Computed values

DFT-r2SCAN gives Al₃Co₂La₅ (Cmcm) a width of the hyperbolic region of 0.00 eV and an average interband contribution to Im(ε) in the 800–2500 nm range of 41. DFT-r2SCAN predicts that Rh₅Sc₂Si₂Sn (P4/mbm) has an unscreened plasma energy of the conduction electrons of 4.03 eV, a lowest principal unscreened plasma frequency of 2.06 eV, a lowest plasmon excitation energy of 18.52 eV, a solar absorptance of an opaque sample of 46 %, a visible light transmission (VLT) through a 10 nm film of 27 % and a width of the hyperbolic region of 0.00 eV.